Simulation summary

## monoclinic hafnium dioxide, nearest-neighbor In_Hf–Ti_Hf pair, charge 0, spin 1/2, about C1 symmetry, nucleus: Ti with 7 O at 1.89 to 2.27 Å, part of the defect, 2.05 Å from the atom with the most spin
HSE06 hybrid DFT results
remark: transition-metal guests' couplings missed their lab check; a lower, rearranged state exists; the orbital term is left out, and may be large
axial component of the ⁴⁷Ti hyperfine tensor, (A∥ − a_iso)/2: -0.25 MHz

## hexagonal lanthanum(III) oxide (space group P-3m1, trigonal), Ti_La defect, charge 0, spin 1/2, about Cs symmetry, nucleus: Ti with 4 O at 1.91 to 2.03 Å, part of the defect and with the most spin
PBEsol on HSE06 geometries results
remark: transition-metal guests' couplings missed their lab check; the orbital term is left out, and may be large
axial component of the ⁴⁷Ti hyperfine tensor, (A∥ − a_iso)/2: 13.2 MHz

## monoclinic gallia, nearest-neighbor Si_Ga–Ti_Ga pair, charge +1, spin 1/2, on the Ga site with 4 O at a mean 1.84 Å and the Ga site with 6 O at a mean 2.00 Å, about Cs symmetry, nucleus: Ti with 6 O at 1.96 to 2.14 Å, part of the defect and with the most spin
HSE06 hybrid DFT results
remark: transition-metal guests' couplings missed their lab check; the orbital term is left out, and may be large
axial component of the ⁴⁷Ti hyperfine tensor, (A∥ − a_iso)/2: 17.4 MHz

## BN (space group F-43m), Ti on B's site, charge -1, spin 1, about Td symmetry, nucleus: Ti with 4 N at 1.89 Å, part of the defect and with the most spin
HSE06 hybrid DFT results
remark: transition-metal guests' couplings missed their lab check; the orbital term is left out, and may be large
axial component of the ⁴⁷Ti hyperfine tensor, (A∥ − a_iso)/2: 0.00 MHz